First-principles data

Formula  Case  Method  Remark  Result
bare rutile TiO2(110)  C atom (in C2H5Zn; bonded to 3 H and C) of the adsorbed product of the step ZnEt2 → ZnEt* + Et*, coverage 0.87 per nm²  HSE06 ΔSCF on r2SCAN+rVV10 geometries  its lab check passed, but had no case like this; the product may have lower forms  C 1s core-level binding energy (CLBE, from the surface's pre-adsorption vacuum level, aligned to one measured peak) 290.13 eV
hydroxylated m-HfO2(-111) with 2.3 terminal OH, 2.3 bridging OH and 2.3 H2O per nm²  C atom (in C2H6In; bonded to 3 H and In; one of 2 alike) of the adsorbed product of the step O-H* + InMe3 → O-InMe2* + CH4, adsorbate coverage of 0.76 per nm²  PBEsol ΔSCF on r2SCAN+rVV10 geometries  its lab check passed, but had no case like this; the product may have lower forms  C 1s core-level binding energy (CLBE, from the surface's pre-adsorption vacuum level, aligned to one measured peak) 288.83 eV
bare (001) surface of C54-TiSi2  C atom (bonded to 3 H and C; one of 4 alike) of intact adsorbed Si(OEt)4, adsorbate coverage of 0.64 per nm²  RPBE ΔSCF on r2SCAN+rVV10 geometries  its lab check passed, but had no case like this; the thin slab distorts; the surface is metastable, as it has a lower form  C 1s core-level binding energy (CLBE, Fermi-level reference, aligned to one measured peak) 285.19 eV
bare Cu(111)  C atom (in C2H6N; bonded to 3 H and N; one of 2 alike) of reacted Sn(NMe2)4 (split into C6H18N3Sn (on Cu) and C2H6N (on Cu)), coverage 0.67 per nm²  r2SCAN ΔSCF on r2SCAN+rVV10 geometries  its lab check passed, but had no case like this; other products may be lower  C 1s core-level binding energy (CLBE, Fermi-level reference, aligned to one measured peak) 284.95 eV
(0001) face of beta-Si3N4 bearing 6.0 NH2 and 6.0 NH species per square nanometre  C atom (in a molecule with no bond to the surface; bonded to 3 H and N; one of 8 alike) of intact adsorbed Ti(NMe2)4, adsorbate coverage of 0.67 per nm²  PBEsol ΔSCF on r2SCAN+rVV10 geometries  its lab check passed, but had no case like this  C 1s core-level binding energy (CLBE, from the surface's pre-adsorption vacuum level, aligned to one measured peak) 289.84 eV
TMS-functionalized α-cristobalite SiO2(101) with 2.4 O-TMS and 2.4 OH per nm²  C atom (in a molecule with no bond to the surface; bonded to N and 2 C; C-N 1.35 Å, C-C 1.40 to 1.41 Å) of intact adsorbed benzotriazole, adsorbate coverage of 0.61 per nm²  PBEsol ΔSCF on r2SCAN+rVV10 geometries  its lab check passed, but had no case like this; one of several forms of this termination  C 1s core-level binding energy (CLBE, from the surface's pre-adsorption vacuum level, aligned to one measured peak) 291.03 eV
hydroxylated monoclinic ZrO2(-111), with 4.5 bridging OH per nm²  C atom (bonded to H, 2 C and Ru; one of 4 alike) of intact adsorbed tricarbonyl(1,3-cyclohexadiene)ruthenium, coverage 0.75 per nm²  r2SCAN ΔSCF on r2SCAN+rVV10 geometries  its lab check passed, but had no case like this  C 1s core-level binding energy (CLBE, from the surface's pre-adsorption vacuum level, aligned to one measured peak) 289.69 eV
clean W(110)  C atom (bonded to 3 H and Pt, and to W of the surface) of intact adsorbed Pt(MeCp)Me3, adsorbate coverage of 0.88 per nm²  RPBE ΔSCF on r2SCAN+rVV10 geometries  its lab check passed, but had no case like this; partly dissociated, with a bond stretched by over 18%; at best metastable, as a reacted form is lower  C 1s core-level binding energy (CLBE, Fermi-level reference, aligned to one measured peak) 283.66 eV
Ir(111)-(2×2) with 0.25 ML of O in fcc sites  C atom (bonded to 3 H and Si; one of 2 alike) of intact adsorbed SiMe2Cl2, adsorbate coverage of 0.98 per nm²  PBEsol ΔSCF on r2SCAN+rVV10 geometries  its lab check passed, but had no case like this; at best metastable, as a reacted form is lower  C 1s core-level binding energy (CLBE, Fermi-level reference, aligned to one measured peak) 284.07 eV
AlN(0001), with three F for every four top Al atoms  C atom (in C2H6In; bonded to 3 H and In, and to Al of the surface) of reacted InMe3 (split into C2H6In (on Al and F) and CH3 (on Al)), coverage 1.00 per nm²  HSE06 ΔSCF on r2SCAN+rVV10 geometries  its lab check passed, but had no case like this; the slab has an unscreened polarization field; the slab's own field lowers the top's lines by roughly 0.55 eV against the substrate's; other products may be lower  C 1s core-level binding energy (CLBE, from the surface's pre-adsorption vacuum level, aligned to one measured peak) 290.56 eV
clean hexagonal La2O3(0001)  C atom (bonded to H, O and 2 C) of intact adsorbed iPrOH, adsorbate coverage of 0.83 per nm²  r2SCAN ΔSCF on r2SCAN+rVV10 geometries  its lab check passed, but had no case like this; a little less sure, as it converged slowly  C 1s core-level binding energy (CLBE, from the surface's pre-adsorption vacuum level, aligned to one measured peak) 291.11 eV
H/Ru(0001) (1 ML, fcc hollow)  C atom (bonded to 3 H and Al; one of 2 alike) of intact adsorbed AlHMe2, adsorbate coverage of 0.99 per nm²  PBEsol ΔSCF on r2SCAN+rVV10 geometries  its lab check passed, but had no case like this; a bond of the surface opens  C 1s core-level binding energy (CLBE, Fermi-level reference, aligned to one measured peak) 282.91 eV
bare Pt(111)  C atom (in C12H9Co2O6; bonded to O and Co; one of 2 alike) of reacted dicobalt hexacarbonyl tert-butylacetylene (split into C12H9Co2O6 (on Pt) and H (on Pt)), coverage 0.94 per nm²  RPBE ΔSCF on r2SCAN+rVV10 geometries  its lab check passed, but had no case like this; other products may be lower  C 1s core-level binding energy (CLBE, Fermi-level reference, aligned to one measured peak) 285.81 eV
bare Ge(100) p(2×2) surface with tilted dimers  C atom (bonded to O and Co; one of 5 alike) of intact adsorbed dicobalt hexacarbonyl tert-butylacetylene, adsorbate coverage of 0.78 per nm²  r2SCAN ΔSCF on r2SCAN+rVV10 geometries  its lab check passed, but had no case like this; partly dissociated, with a bond stretched by over 18%; less sure, as electrons probably drifted into a level that the hole pulls down  C 1s core-level binding energy (CLBE, from the surface's pre-adsorption vacuum level, aligned to one measured peak) 291.98 eV
clean Ti(0001)  C atom (in C3H7O; bonded to H, O and 2 C) of reacted iPrOH (split into C3H7O (on Ti) and H (on Ti)), adsorbate coverage of 0.84 per nm²  RPBE ΔSCF on r2SCAN+rVV10 geometries  its lab check passed, but had no case like this; other products may be lower  C 1s core-level binding energy (CLBE, Fermi-level reference, aligned to one measured peak) 286.71 eV
clean Mo(110)  C atom (bonded to 3 H and Pt, and to Mo of the surface; one of 2 alike) of intact adsorbed Pt(MeCp)Me3, adsorbate coverage of 0.89 per nm²  RPBE ΔSCF on r2SCAN+rVV10 geometries  its lab check passed, but had no case like this; partly dissociated, with a bond stretched by over 18%  C 1s core-level binding energy (CLBE, Fermi-level reference, aligned to one measured peak) 284.04 eV
zinc-blende ZnS(110) surface with one H2S for every top-layer Zn, a third of them dissociated into SH and H  C atom (in C6H7N; bonded to H and 2 C; one of 5 alike) of reacted aniline (bonded to the surface, from which H2S came loose), adsorbate coverage of 0.82 per nm²  r2SCAN ΔSCF on r2SCAN+rVV10 geometries  its lab check passed, but had no case like this; the surface is metastable, as it has a lower form; other products may be lower  C 1s core-level binding energy (CLBE, from the surface's pre-adsorption vacuum level, aligned to one measured peak) 289.40 eV
wurtzite ZnO(10-10) bearing 11.9 F per nm² after fluorination  C atom (in C2H6In; bonded to 3 H and In; C-In 2.15 Å) of reacted InMe3 (split into C2H6In (on F and O) and CH3 (on Zn)), adsorbate coverage of 0.75 per nm²  PBEsol ΔSCF on r2SCAN+rVV10 geometries  its lab check passed, but had no case like this; the surface is metastable, as it has a lower form; other products may be lower  C 1s core-level binding energy (CLBE, from the surface's pre-adsorption vacuum level, aligned to one measured peak) 290.05 eV
clean Ta(110)  C atom (in C10H8Mg; bonded to H, 2 C and Mg; one of 5 alike) of reacted MgCp2 (split into C10H8Mg (on Ta) and 2 × H (on Ta)), adsorbate coverage of 0.81 per nm²  PBEsol ΔSCF on r2SCAN+rVV10 geometries  its lab check passed, but had no case like this; other products may be lower  C 1s core-level binding energy (CLBE, Fermi-level reference, aligned to one measured peak) 284.48 eV
OH-terminated amorphous Al2O3 (7.2 OH nm⁻²)  C atom (bonded to 3 H and N; one of 4 alike) of intact adsorbed Zr(NEtMe)4, adsorbate coverage of 0.45 per nm²  PBEsol ΔSCF on r2SCAN+rVV10 geometries  its lab check passed, but had no case like this; one small patch, and a learned potential made the glass; the surface is metastable, as it has a lower form; at best metastable, as a reacted form is lower; a bond of the surface opens  C 1s core-level binding energy (CLBE, from the surface's pre-adsorption vacuum level, aligned to one measured peak) 290.44 eV
distorted, bare (100) slab of cubic TaN  C atom (bonded to 3 C) of intact adsorbed Pt(MeCp)Me3, adsorbate coverage of 0.65 per nm²  RPBE ΔSCF on r2SCAN+rVV10 geometries  its lab check passed, but had no case like this; the thin slab distorts; the surface is metastable, as it has a lower form; partly dissociated, with a bond stretched by over 18%; the slab is probably too thin, so it may be 0.4 eV off  C 1s core-level binding energy (CLBE, Fermi-level reference, aligned to one measured peak) 284.56 eV
fluorinated bixbyite In2O3(111) slab with 3.4 bridge-site F atoms per nm² of surface  C atom (in C5HF6O2; bonded to H and 2 C) of reacted hexafluoroacetylacetone (enol) (split into C5HF6O2 (on In) and H (on O)), adsorbate coverage of 0.56 per nm²  HSE06 ΔSCF on r2SCAN+rVV10 geometries  its lab check passed, but had no case like this; other products may be lower  C 1s core-level binding energy (CLBE, from the surface's pre-adsorption vacuum level, aligned to one measured peak) 290.47 eV
Si0.5Ge0.5(100)-(2×1) slab whose dimer atoms each carry one Cl  C atom (in C2H6Al; bonded to 3 H and Al; one of 2 alike) of reacted AlMe3 (split into C2H6AlCl (with Cl from the slab, on Cl) and CH3 (on Si)), adsorbate coverage of 0.82 per nm²  PBEsol ΔSCF on r2SCAN+rVV10 geometries  its lab check passed, but had no case like this; one random arrangement of the alloy; other products may be lower  C 1s core-level binding energy (CLBE, from the surface's pre-adsorption vacuum level, aligned to one measured peak) 288.53 eV